| Compound | Symmetry | Theory | Result |
|---|---|---|---|
| TiSr2O3F2 | P4/nmm | r2SCAN meta-GGA | average partial charge on strontium by Bader partitioning 1.66 e; average partial charge on titanium by Bader partitioning 2.27 e; average partial charge on oxygen by Bader partitioning -1.29 e; average partial charge on fluorine by Bader partitioning -0.86 e |
| PtFeNa4O6 | C2 | r²SCAN+U | average partial charge on sodium by Bader partitioning 0.86 e; average partial charge on iron by Bader partitioning 1.89 e; average partial charge on platinum by Bader partitioning 1.66 e; average partial charge on oxygen by Bader partitioning -1.17 e |
| YSrBO4 | P21/m | r2SCAN meta-GGA | average partial charge on strontium by Bader partitioning 1.64 e; average partial charge on yttrium by Bader partitioning 2.21 e; average partial charge on boron by Bader partitioning 2.39 e; average partial charge on oxygen by Bader partitioning -1.56 e |
| Ni2Ti13 | P-1 | r2SCAN meta-GGA | average partial charge on titanium by Bader partitioning 0.32 e; average partial charge on nickel by Bader partitioning -2.09 e |
| Mo4W | I4/m | r2SCAN meta-GGA | average partial charge on tungsten by Bader partitioning -0.14 e; average partial charge on molybdenum by Bader partitioning 0.03 e |
| Al4Ru5Sc | P4/mmm | r2SCAN meta-GGA | average partial charge on scandium by Bader partitioning 1.47 e; average partial charge on ruthenium by Bader partitioning -1.90 e; average partial charge on aluminum by Bader partitioning 2.01 e |
| AgHgI3 | C2/m | r²SCAN+rVV10 | average partial charge on silver by Bader partitioning 0.38 e; average partial charge on mercury by Bader partitioning 0.43 e; average partial charge on iodine by Bader partitioning -0.27 e |
| W2CoLi2O8 | P-1 | r²SCAN+U | average partial charge on lithium by Bader partitioning 0.91 e; average partial charge on cobalt by Bader partitioning 1.49 e; average partial charge on tungsten by Bader partitioning 3.15 e; average partial charge on oxygen by Bader partitioning -1.20 e |
| Co2PrB2 | I4/mmm | r2SCAN meta-GGA | average partial charge on praseodymium by Bader partitioning 1.57 e; average partial charge on cobalt by Bader partitioning -0.17 e; average partial charge on boron by Bader partitioning -0.62 e |
| Ba2La3Sn4 | P21/c | r2SCAN meta-GGA | average partial charge on barium by Bader partitioning 1.20 e; average partial charge on lanthanum by Bader partitioning 1.33 e; average partial charge on tin by Bader partitioning -1.60 e |
| Hf4ZnC2P | P-6m2 | r2SCAN meta-GGA | average partial charge on hafnium by Bader partitioning 1.78 e; average partial charge on zinc by Bader partitioning -1.10 e; average partial charge on carbon by Bader partitioning -2.22 e; average partial charge on phosphorus by Bader partitioning -1.59 e |
| Sn2Al3CoZr3 | P-62m | r2SCAN meta-GGA | average partial charge on zirconium by Bader partitioning 1.31 e; average partial charge on cobalt by Bader partitioning -2.99 e; average partial charge on aluminum by Bader partitioning 1.00 e; average partial charge on tin by Bader partitioning -1.97 e |
| KTl2Sn2Br7 | Imm2 | r²SCAN+rVV10 | average partial charge on potassium by Bader partitioning 0.89 e; average partial charge on thallium by Bader partitioning 0.67 e; average partial charge on tin by Bader partitioning 1.15 e; average partial charge on bromine by Bader partitioning -0.65 e |
| AgTl2LiTe2 | Ibam | r²SCAN+rVV10 | average partial charge on lithium by Bader partitioning 0.88 e; average partial charge on thallium by Bader partitioning 0.43 e; average partial charge on silver by Bader partitioning 0.11 e; average partial charge on tellurium by Bader partitioning -0.92 e |
| silver metavanadate | P21/m | r2SCAN meta-GGA | average partial charge on silver by Bader partitioning 0.82 e; average partial charge on vanadium by Bader partitioning 2.27 e; average partial charge on oxygen by Bader partitioning -1.03 e |
| Y3CBi | P4/mbm | r2SCAN meta-GGA | average partial charge on yttrium by Bader partitioning 1.51 e; average partial charge on carbon by Bader partitioning -2.42 e; average partial charge on bismuth by Bader partitioning -2.10 e |
| K3PuP2S8 | P21/c | r²SCAN+rVV10 | average partial charge on potassium by Bader partitioning 0.85 e; average partial charge on plutonium by Bader partitioning 1.84 e; average partial charge on phosphorus by Bader partitioning 1.68 e; average partial charge on sulfur by Bader partitioning -0.97 e |
| Sc2SrF8 | C2/m | r2SCAN meta-GGA | average partial charge on strontium by Bader partitioning 1.76 e; average partial charge on scandium by Bader partitioning 2.28 e; average partial charge on fluorine by Bader partitioning -0.79 e |
| La3Cu3Ga | Cmcm | r2SCAN meta-GGA | average partial charge on lanthanum by Bader partitioning 1.15 e; average partial charge on copper by Bader partitioning -0.86 e; average partial charge on gallium by Bader partitioning -0.86 e |
| CuPtHfSc | F-43m | r2SCAN meta-GGA | average partial charge on scandium by Bader partitioning 1.62 e; average partial charge on hafnium by Bader partitioning 1.63 e; average partial charge on platinum by Bader partitioning -2.33 e; average partial charge on copper by Bader partitioning -0.92 e |
| LaZr4S8 | R-3m | r2SCAN meta-GGA | average partial charge on lanthanum by Bader partitioning 1.89 e; average partial charge on zirconium by Bader partitioning 2.02 e; average partial charge on sulfur by Bader partitioning -1.25 e |
| NiNb4P | P4/mcc | r2SCAN meta-GGA | average partial charge on niobium by Bader partitioning 0.65 e; average partial charge on nickel by Bader partitioning -1.21 e; average partial charge on phosphorus by Bader partitioning -1.40 e |
| Zn8Pt2Ir | Immm | r2SCAN meta-GGA | average partial charge on iridium by Bader partitioning -1.12 e; average partial charge on platinum by Bader partitioning -1.13 e; average partial charge on zinc by Bader partitioning 0.42 e |
| La2AgAl2 | C2/m | r2SCAN meta-GGA | average partial charge on lanthanum by Bader partitioning 1.24 e; average partial charge on silver by Bader partitioning -1.40 e; average partial charge on aluminum by Bader partitioning -0.54 e |